First-principles data

We ran ωB97M-V//r2SCAN+rVV10 on the ligand transfer Cl* + HCOOH → HCOO* + HCl, which hands HCOO to a top Hf atom (originally bonded to 4 O and 3 Cl) on chlorinated (-111) facet of m-HfO2 carrying 9.2 Cl per square nanometre (surface unit cell of 1.31 nm²) (remark: not checked against measurements; a far lower form of the product probably exists; includes the strain of a crowded layer) and found that its reaction energy (from the separated reactants to the adsorbed products, before desorption) is 0.61 eV. We ran r2SCAN+rVV10 on a 4-atom Ti cluster on α-cristobalite SiO2(101) with 4.9 single silanols per nm² (remark: this method missed its lab check; reactions weren't searched for, so a lower one may exist) and found that its energy of a form that breaks surface bonds, relative to the lowest intact form is -8.55 eV.